Compound	Symmetry	Case	Method	Remark	Result
PdAu6In2	C2/m	(010) surface, slab thickness = 8.2 Å	PBEsol	-	work function 4.8 eV
Sc4PS2	Cmcm	-	PBEsol	-	DOS within ~0.4 eV of EF 0.588 states/eV per atom
Pd3Sn	I4/mmm	(100) surface, slab thickness = 4.1 Å	SevenNet-l3i5 (machine-learned potential)	-	γ_surf 1.2 J/m^2
TaNbRu4Rh2	P4/mmm	-	r2SCAN+rVV10	-	DOS within ~0.4 eV of EF 0.905 states/eV per atom
CaMgGe	Pnma	(001) surface, slab thickness = 8.3 Å	r2SCAN	-	IP 2.6 eV
Cd4SeSPo2	I-4	-	PET-MAD-S 1.6 (machine-learned potential)	-	volume per atom 32 Å³/atom
MnFe8	I4/mmm	(110) surface, slab thickness = 11.8 Å	HSE06	doubtful	work function 5.1 eV
BaSr2RhO5	Immm	(100) surface, slab thickness = 5.7 Å	HSE06	doubtful	theoretical energy band gap 1.3 eV
ZrTiAs2	R3m	-	PBEsol	-	DOS within ~0.4 eV of EF 0.383 states/eV per atom
Ti2PtS4Se2	Cm	-	PET-OMat-S+D3(BJ) (machine-learned potential)	-	GH 27.94 GPa; aggregate Young's modulus Y (VRH) 68.89 GPa; maximum phonon frequency at Γ (simulation cell) 406.0 cm^-1; Poisson's ratio from the Hill-averaged bulk and shear moduli 0.233
C2Sn5Pb	Pmm2	-	PET-OMat-S (machine-learned potential)	-	compression modulus 49 GPa
Ge2SbTe4	C2/m	(110) surface, slab thickness = 11.6 Å	HSEsol	-	work function 4.7 eV
V8AlGe2	C2/m	(100) surface, slab thickness = 10.8 Å	PBEsol	-	DOS within ~0.2 eV of EF 0.883 states/eV per atom
Hf3NiO	Cmcm	-	r2SCAN	-	volume per atom 15 Å³/atom
LaAu2	Imma	-	r2SCAN+D3(BJ)+SOC	-	DOS within ~0.2 eV of EF 0.734 states/eV per atom
W2SSe3	P3m1	Cr on the W site (CrW) (site 4 of 4), on 1 of 12 sublattice sites	GFN1-xTB (tight binding)	doubtful: it relaxed to a cell whose proportions differ from the given one's by over 8%	theoretical width of the largest electronic gap close to EF 0.677 eV; theoretical energy gap between occupied and unoccupied states 0.677 eV
AlIn2As3	Cmc2_1	-	HISS	-	volume per atom 26 Å³/atom
BaAu3Ga2	P6/mmm	neutral H interstitial (H(i)), 36-atom host supercell	PBEsol	-	DOS within ~0.4 eV of EF 0.402 states/eV per atom
TiTaW	P3m1	Mn on the Ta site (MnTa), on 1 of 9 sublattice sites	r2SCAN+rVV10	-	DOS within ~0.4 eV of EF 1.038 states/eV per atom
CaCr2Se4	P2/m	Ti on the Cr site (TiCr) (site 2 of 2), on 1 of 8 sublattice sites	GW (G0W0@r2SCAN)	doubtful	theoretical width of the largest electronic gap close to EF 0.872 eV; theoretical energy gap between occupied and unoccupied states 0.872 eV
DyCu2Si2	I4/mmm	-	SOGGA	-	magnetic moment 0.9 μB per atom
Ca3Zn4	Immm	(010) surface, slab thickness = 11.1 Å	PBEsol	-	DOS within ~0.2 eV of EF 0.702 states/eV per atom
Ti6Ga2As	P-62m	(10-10) surface, 12.1 Å film	PBEsol+DMFT	-	largest paramagnetic-state d-shell local moment at long times 0.622 μB; maximum short-time (τ = 0) d-shell moment 1.758 μB; quasiparticle mass renormalisation 1.358
B2 PdIn	-	Fe on the Pd site (FePd), on 1 of 16 sublattice sites	MS-B86bl	doubtful: it includes the strain energy of another functional's geometry	ΔE_sub 1.5 eV
WCoGe	P-62m	(10-10) surface, slab thickness = 10.4 Å	HSE12s	doubtful: the cells may differ in a second way, such as a distortion that only some of them made, so their differences needn't come from the stated change	work function 4.3 eV
V2WSi2	-	(100) surface slab, thickness ≈ 10 Å, indices referred to the ordered cell, Nb substituted for the outermost V	r2SCAN	-	work function 4.2 eV
Cd2Zn3S3Se2	Cm	neutral Cd on the Zn site (CdZn) (site 1 of 3), 30-atom host supercell	HSE06	-	average outward relaxation of the first-neighbor shell around the defect 0.143 Å; maximum atomic displacement in the host lattice 0.145 Å
W2VSe6	Cm	-	rev-vdW-DF2	-	volume per atom 20 Å³/atom
Ca2Zn3InGa4	P-4m2	-	HSE06	-	DOS within ~0.4 eV of EF 0.263 states/eV per atom
FeNbF6	Fm-3m	neutral Fe vacancy, 32-atom cell, from the pure elements	MS-B86bl	doubtful: it includes the strain energy of another functional's geometry	ΔEf -1.5 eV
Hf2TiZrO8	I-4	neutral Hf on the Zr site (HfZr), 48-atom cell, chemical potentials of the pure elements	PBEsol	-	ΔEf -0.1 eV
LaRhGa4Ge2	P4/mmm	-	PBEsol	-	elastic stiffness constant C44 38.60 GPa; speed of sound (longitudinal, polycrystalline) 4.264 km/s